[LDA on rescaled PBEsol geometries] tungsten silicide, step edge parallel to [1-11] between (110) terraces, C11b structure, unreconstructed, one layer high, from the vicinal (3 2 -1) surface with terraces 9.8 Å wide, second lowest-energy edge termination in PBEsol at midway chemical potentials, whose least coordinated atom is Si with 5 neighbours, with 1 more Si atom per period than the crystal and its terraces would have (remark: such dipoles came out smaller than the few measured ones): electric dipole moment of one repeat length of step (positive for work function change ΔΦ < 0) = -0.453 D